{"compound": "Li2MnGe3O8", "space_group": "R-3m", "method": "r2SCAN+U", "E(VB) − E(VB−1) in the spin channel of the valence-band maximum [eV]": 0.00}
{"compound": "BiMgRuO₆", "space_group": "P3̄1c, trigonal", "method": "r²SCAN", "K/G": 1.99, "P-wave velocity VP [km s⁻¹]": 5.51, "shear sound velocity [km s⁻¹]": 3.02, "Debye velocity [km s⁻¹]": 3.37, "θ_Debye [K]": 439, "lower limit of lattice thermal conductivity [W/mK]": 1.2}
{"compound": "Zr₂Fe₃Co", "space_group": "P6₃/mmc, hexagonal", "method": "r²SCAN", "site-projected magnetic moment of Zr [Bohr magnetons]": -0.58, "site-projected magnetic moment of Fe [Bohr magnetons]": 2.65, "site-projected magnetic moment of Co [Bohr magnetons]": 1.82}
{"compound": "Ti₂NbBi", "space_group": "P4/mmm, tetragonal", "method": "r²SCAN", "average volume per atom [A^3/atom]": 18.6}
{"compound": "Rb₆SnF₁₂", "space_group": "R3̄, rhombohedral", "method": "HSE06", "calculated band gap [eV]": 0.00}
{"compound": "FrPaAs₂", "space_group": "R3̄m, rhombohedral", "method": "r2SCAN+rVV10", "heat of formation [eV per atom]": -0.94}
{"compound": "SrZnSb₂", "space_group": "P4/nmm, tetragonal", "method": "r2SCAN+rVV10", "Vzz(Sr) [×10²¹ V/m²]": 0.61, "electric field gradient asymmetry η at the strontium nucleus": 0.00, "abs(CQ) for Sr [MHz]": 4.52, "maximum strontium nuclear quadrupole resonance (NQR) frequency [MHz]": 0.753, "Vzz(Zn) [×10²¹ V/m²]": -1.35, "electric field gradient asymmetry η at the zinc nucleus": 0.00}
{"compound": "Pd₈GaSb₂", "space_group": "Immm, orthorhombic", "method": "r²SCAN", "absorptive part of the interband relative permittivity at 0.5 eV": 47, "absorptive part of the interband relative permittivity at 0.75 eV": 51, "absorptive part of the interband relative permittivity at 1 eV": 43, "absorptive part of the interband relative permittivity at 1.25 eV": 36, "absorptive part of the interband relative permittivity at 1.5 eV": 27, "absorptive part of the interband relative permittivity at 2 eV": 18}
{"compound": "ScMn₆Ge₆", "space_group": "P6/mmm, hexagonal", "method": "r²SCAN", "volume-normalized absorption cross section of a small nanosphere in water (400–700 nm) [μm²/μm³]": 12, "volume-normalized absorption cross section of a small nanosphere in water (700–1350 nm) [μm²/μm³]": 4.0}
{"compound": "CsK2UF8", "space_group": "I4/mmm", "method": "r2SCAN+U", "cesium 5p occupation number per atom": 5.9, "cesium 5p band centre (filled states only, valence band top at zero) [eV]": -6.27, "potassium 3p occupation number per atom": 6.0, "potassium 3p band centre (filled states only, valence band top at zero) [eV]": -11.35, "uranium 6d occupation number per atom": 1.3, "uranium 6d band centre (filled states only, valence band top at zero) [eV]": -4.54}
{"compound": "AgTcF₅", "space_group": "C2/c, monoclinic", "method": "r²SCAN", "n-type DOS effective mass [mₑ]": 5.4, "effective density of states for electrons at T = 300 K [per cm³]": 3.1e+20, "splitting between the lowest CB and the next like-spin CB [eV]": 0.33, "effective mass (holes) [mₑ]": 5.9, "density of states effective mass of holes [mₑ]": 8.7, "hole effective density of states (Nv) at 300 K [per cm³]": 6.4e+20}
{"compound": "TlNiRu2O8", "space_group": "C2/m", "method": "r2SCAN+U", "mean Bader basin volume V_Bader of Tl [Å^3]": 27.8, "mean Bader basin volume V_Bader of Ni [Å^3]": 8.4, "mean Bader basin volume V_Bader of Ru [Å^3]": 12.2, "mean Bader basin volume V_Bader of O [Å^3]": 15.4}
{"compound": "DyCu3S3", "space_group": "R-3", "method": "r²SCAN", "remark": "4f levels left out", "formation energy relative to the convex hull [meV/atom]": 0.0, "density ρ [g/cm3]": 6.13, "observed": "DyCu3S3 (trigonal, P-3): density = 5.99 g/cm³ (X-ray)"}
{"compound": "Gd4C2Br3", "space_group": "Pnma", "method": "r²SCAN", "average Gd Bader charge [e]": 1.65, "average C Bader charge [e]": -2.17, "average Br Bader charge [e]": -0.75}
{"compound": "CsTbHgSe₃", "space_group": "Cmcm, orthorhombic", "method": "r2SCAN+rVV10", "average Cs Bader charge [e]": 0.81, "average Tb Bader charge [e]": 1.90, "average Hg Bader charge [e]": 0.23, "average Se Bader charge [e]": -0.98}
{"compound": "BaAu", "space_group": "Fm3̄m, cubic", "method": "r²SCAN", "mean Bader basin volume V_Bader of Ba [Å^3]": 29.8, "mean Bader basin volume V_Bader of Au [Å^3]": 43.9}